Calculated properties

[DFT-PBEsol] CuAlGe (F-43m): average DOS within approximately ±0.2 eV of the Fermi level = 0.260 states/eV per atom, average Fermi velocity = 9.815 10⁵ m/s, arithmetic mean of the Voigt and Reuss shear moduli = 36.32 GPa, VRH Young's modulus = 97.12 GPa, c11 = 131.9 GPa, c12 = 83.19 GPa
[DFT-r2SCAN] TaNb2Al (P4/mmm): atomic volume = 17.4 Å³/atom
[M05] Cu₂HgSiS₂Te₂ (C2, No. 5): theoretical largest Eg near the Fermi energy = 2.009 eV, theoretical energy gap between occupied and unoccupied states = 2.009 eV
[DFT-PBEsol] ordered Cd₂SnSe₁.₅S₂.₅ (Pm, No. 6): ΔEf = -0.47 eV/atom
[DFT (LDA)] Cd5STe4 (Cm), (010) surface, 4.5 Å film: electron affinity = 3.57 eV
[PET-OMat-S (machine-learned potential)] ordered AgAl₀.₇₅Ga₀.₂₅Te₂ (Cm, No. 8): B0 = 38 GPa
[DFT-r2SCAN] Sc₂PdSi₂, film, in (100) orientation,, slab thickness of about 13 Å, surface indexed in the ordered cell: work function = 3.66 eV
[DFT-r2SCAN] Cs₂Ga₂P₂O (C2/m, No. 12): theoretical VBM–CBM gap = 1.55 eV
[r2SCAN+SOC] CaPt₂Zn (C2/m, No. 12), neutral H interstitial defect (Hᵢ), 36-atom cell, chemical potentials of the pure elements (remark: doubtful: it includes the strain energy of another functional's geometry): ΔEf = 0.13 eV
[SG4] CdHgAsBr (Pmma, No. 51), 2D sheet, 2L: electron affinity = 4.27 eV
[DFT-r2SCAN] (110)-oriented RhNi₄Al₅ surface (P4/mmm, No. 123), 8.2 Å thick: surface formation energy = 1.80 J/m2
[DFT-r2SCAN] YB (R-3m), neutral Y vacancy, 28-atom cell: average DOS within approximately ±0.4 eV of the Fermi level = 0.661 states/eV per atom